CuGaTe2 [C222]
functional: DFT-r2SCAN
E_f: -0.34 eV atom⁻¹
measured: CuGaTe2 (I-42d): formation enthalpy -168.2 kJ/mol

Cd2GeO4 [I4/mmm, no. 139]
functional: a calculation of effective masses (r2SCAN on HSE06's structure, without spin-orbit coupling)
average effective mass of holes: 3.04 mₑ
m*_DOS,e: 0.20 mₑ
smallest principal value of the conduction-band effective mass tensor: 0.20 mₑ
maximum directional electron effective mass: 0.21 mₑ
energy of the next band above the CBM at the same k-point, relative to the CBM: 3.18 eV
hole density-of-states effective mass: 14.52 mₑ
measured: Cd2GeO4 (amorphous): electron mass 0.33 m_e

indium vanadium oxide InVO4 [I41/amd, no. 141]
functional: PBEsol, of the electrons alone, at long wavelengths
n: 2.209
birefringence: 0.142

barium sulfide BaS2 [I4/mcm, no. 140]
functional: r2SCAN+rVV10 with independent particles and HSE06's gap, where absorption reaches 1 per μm
remark: by direct transitions alone, 0.54 eV above the indirect gap
photon energy at which the absorption coefficient reaches 1 μm⁻¹: 2.91 eV

platinum iodide PtI2 [Pnnm, no. 58], temperature: 300, doping: 18
functional: DFT-r2SCAN
mc* (electrons, n = 10¹⁸ cm⁻³, T = 300 K): 0.99 mₑ
electron complexity factor at n = 10¹⁸ cm⁻³ and T = 300 K: 16.8
n-type PF_max (best axis, 300 K, τ = 10 fs): 182.6 μW/(cm K²)
hole conductivity effective mass at p = 10¹⁸ cm⁻³ and 300 K: 1.38 mₑ
p-type Fermi surface complexity factor Nv*K* (10¹⁸ cm⁻³, 300 K): 5.3
p-type PF_max (best axis, 300 K, τ = 10 fs): 47.0 μW/(cm K²)

strontium indium arsenide Sr3In2As4 [C2/c, no. 15]
functional: G0W0 from r2SCAN (with r2SCAN's spin-orbit coupling added)
smallest direct bandgap in single-shot GW (G₀W₀) with spin–orbit effects: 1.45 eV
calculated G₀W₀+SOC gap difference Eg(direct) − Eg(fundamental): 0.00 eV

cesium lutetium oxide CsLuO2 [I-42d, no. 122]
functional: DFT-r2SCAN
net spin moment: 0.00 μB/atom

Ba(NO2)I [Pnma]
functional: DD-r2SCANH with spin-orbit coupling
calculated band gap Eg: 4.24 eV

Ca4Ga3Al3O12Te [P-43n, no. 218]
functional: DFT-r2SCAN
static dielectric constant ε0: 8.8

titanium tantalum oxide TiTaO4 [Cmmm, no. 65]
functional: r2SCAN+rVV10
largest atomic magnetic moment: 0.46 μ_B
Js: 0.15 T
abs((N_↑ − N_↓)/(N_↑ + N_↓)) at EF: 74 %
E(lowest non-FM order) − E(FM): 22 meV per magnetic atom

lithium beryllium tin fluoride LiBeSnF5 [C2/m, no. 12]
functional: r2SCAN+rVV10
E_f: -2.95 eV atom⁻¹

LiTaTeO6 [R3]
functional: DFT-r2SCAN
bulk modulus B: 125 GPa